crystal	symmetry	system	theory	remark	surface energy per unit area [J m-2]
thulium nickel silicide TmNi6Si4	P-6m2	(11-21) facet, without spin polarization	r2SCAN meta-GGA	-	1.95
hexagonal antiperovskite Ba3SbN	P63/mmc	(10-11) facet	r2SCAN+rVV10	may be polar	0.65
Na2InAlTe4	I-4	(102) surface	r2SCAN meta-GGA	-	0.33
Fe3InGe2	P6/mmm	(11-21) surface	r2SCAN meta-GGA	-	1.45